Computed values

tetragonal (P42/nmc) HfO2 with Sn on 6.25% of the cation sites and uncompensated vacancies on 3.12% of the O sites, stress-free, one quasi-random Hf30Sn2O62 cell; r2SCAN (remark: not checked against measurements; the tetragonal cell is distorted, and is tetragonal only on average; the cell is held, and may deform if free); ⟨ε_∞⟩: 4.86